First-principles data

According to r2SCAN+rVV10//rev-vdW-DF2, the reaction AlH(CH3)2* → Al(CH3)2* + H* on Al/Ni-terminated NiAl(110) precovered with 2.4 dmap per nm² (1.64 nm² cell, dmap: 1-dimethylamino-2-propoxide) (remark: the same calculation in rev-vdW-DF2 missed its lab check on clean surfaces' barriers; the layer rearranges into a higher form than its reference, and a lower one may exist; an adsorbed state may be short-lived; the layer has a lower arrangement that the search missed; only an estimate, as no saddle converged; the top lies below the separated reactants or products) has an energy barrier for the surface reaction from the adsorbed initial state of -0.08 eV.